the first intermediate in the aqueous cleavage of the Sc-N bond of Sc(OH)F(H2O)-NHSc(OH)2(H2O) (a cluster model of ScN) by HF2⁻, 3 further explicit waters, etchant at 1 mol/L, a path on which the metal first binds the new group; at this point: with the bond whole and a new group other than water on the metal
functional: ωB97M-V/SMD//B3LYP-D4
Wiberg bond index (WBI) for the Sc-N bond to the departing group: 0.38
charge of the central Sc in Knizia's intrinsic atomic orbital scheme: 1.39 e
IAO-derived partial atomic charge on the N being displaced: -1.03 e